DFT results

[DFT-PBEsol] α-cristobalite SiO2(101) with 4.9 single silanols per nm², band of the Si-O stretch of OH bonded to Si (2 modes per cell) at the reacting site after the step Ge-O-H* + Hf(NMe2)4 → Ge-O-Hf(NMe2)3* + HNMe2 (earlier: GeCl4 binds at O-H and loses Cl as HCl, then H2O replaces the grafted group's Cl with OH, releasing HCl (three times)), 1.6 nm² cell (remark: not checked against measurements; the product may have lower forms; rough, from few k-points): IR intensity per cell summed over both in-plane directions = 240 km/mol